r2SCAN+SOC predicts that RuPt5 (C2/m) (remark: doubtful: it includes the strain energy of another functional's geometry) has a formation energy per atom of 0.01 eV per atom.

LDA (VWN) gives tetragonal ScSr2SbO6 (#87) (remark: doubtful) a hole eff. mass (directional harmonic avg.) of 1.800 m0.

DFT-r2SCAN predicts that triclinic Sr3BaN4Cl2 (#1) has a mean atomic volume of 20.9 Å³ per atom.

vdW-DF3-opt1 predicts that Au6ZnCu2 (P-1) has a formation energy per atom of -0.09 eV per atom.

DSH gives tetragonal WBaO4 ((001)-plane biaxial strain: -3%, cell clamped out of plane) a calculated minimum direct band gap of 8.133 eV.

PET-OMAD-S (machine-learned potential) gives In2BiSb (P-4m2) a polycrystalline shear modulus in the Voigt-Reuss-Hill approximation of 17.61 GPa, a polycrystalline Young's modulus (Hill) of 45.51 GPa, a highest Γ-point phonon frequency of the simulation cell of 167.2 1/cm, a mixing energy relative to InSb and InBi in the F-43m structure of 4.609 meV/atom, a polycrystalline Poisson's ratio ν (Hill average) of 0.292 and a longitudinal wave speed cL in a polycrystal of 3.054 km/s.

PBEsol+DMFT gives IrCo7 (Fm-3m) (on the lattice of IrRh7) a largest lasting magnetic moment of any d shell in the paramagnetic regime of 1.839 μB and a max. d-shell μ_inst of 1.966 μB.

optB88-vdW predicts that monoclinic GaInBr6 (#5) has a formation energy per atom of -1.14 eV per atom.

PET-OMat-S (machine-learned potential) gives rhombohedral Ga2Zn6Ca3Sr (#160) a bulk elastic modulus of 31 GPa.

DFT (LDA) predicts that orthorhombic InAl3O4Cl4 (#42) (remark: doubtful) has a hole eff. mass (directional harmonic avg.) of 2.083 m0.

DFT-r2SCAN predicts that tetragonal PdTa2Sb3 (#115) (with the lattice vectors of Zr2PdSb3) has a mean nearest-neighbor separation of 2.922 Å and a Ta-site bond length averaged over the 9 nearest neighbours of 3.003 Å.

DFT-r2SCAN predicts that LaAgZn2 (R-3m) has a density of electronic states g(E) within roughly 0.2 eV on either side of the Fermi level of 0.883 states/eV per atom, an average vF of 4.134 10⁵ m/s, an unscreened plasma energy averaged over polarisation directions of 4.692 eV, an intraband plasma energy for polarisation parallel to the basal plane of 5.207 eV, a bare c-axis plasma frequency ωp,c of 3.436 eV and a direction-averaged ρλ of 12.60 10⁻¹⁶ Ω m².

SevenNet-0 (machine-learned potential) predicts that orthorhombic Al3IrWTi (#38) has a formation energy per atom of -0.62 eV per atom.

DFT-r2SCAN predicts that tetragonal Ga2AgLiS4 (#82) (with the lattice vectors of LiAgGa2Se4) has a static k value of 10.3.

DFT-HSE06 predicts that rhombohedral GaCo3Sc2 (#166) (at a pressure of 10 GPa) has a density of electronic states g(E) within roughly 0.2 eV on either side of the Fermi level of 0.439 states/eV per atom.

DFT-r2SCAN predicts that RuNi2Cu (P-6m2) (+1% biaxial strain in the (11-20) plane) has a mean atomic volume of 11.8 Å³ per atom.